Computed values

Within DFT (r2SCAN), Br bound to a monovacancy in tungsten (Im-3m) (Br adjacent to 14 W) is found to have a lowest of the three local vibrational mode energies of Br (host atoms fixed) of 9 meV, a Br vibrational energy ħω (middle of three modes, frozen host lattice) of 9 meV and an energy of the highest of the three local vibrational modes of Br in a frozen host lattice of 9 meV.